First-principles data

When Ir3In intermetallic in Pm-3m (lattice parameters set to Pt3In values) is calculated with LDA (remark: without LO-TO splitting), the maximum zone-center phonon frequency (no LO-TO splitting) is 198 cm^-1.

When Sr2IrCd in Cm (+2.25% biaxial strain in the (001) plane) is calculated with PBEsol (remark: without LO-TO splitting), the maximum zone-center phonon frequency (no LO-TO splitting) is 162 cm^-1.

We ran MACE-MPA-0 (machine-learned potential) on CuAgSO4 in I-4 (remark: without LO-TO splitting) and found that its maximum zone-center phonon frequency (no LO-TO splitting) is 973 cm^-1.

We ran CHGNet 0.3.0 (machine-learned potential) on ZnPd2Cu intermetallic in Fm-3m (remark: without LO-TO splitting) and found that its maximum zone-center phonon frequency (no LO-TO splitting) is 145 cm^-1.

We ran rVV10 on Bi3S3O2 in I4/mmm (remark: without LO-TO splitting) and found that its maximum zone-center phonon frequency (no LO-TO splitting) is 489 cm^-1.

We ran r2SCAN on PtAu2Zn in I-4m2 (remark: without LO-TO splitting) and found that its maximum zone-center phonon frequency (no LO-TO splitting) is 162 cm^-1.

When W2Rh3Zn in P4/mmm is calculated with PBEsol (remark: without LO-TO splitting), the maximum zone-center phonon frequency (no LO-TO splitting) is 237 cm^-1.

When cadmium titanium bromide (CdTiBr6) in R-3 is calculated with HSE06 (remark: without LO-TO splitting), the maximum zone-center phonon frequency (no LO-TO splitting) is 232 cm^-1.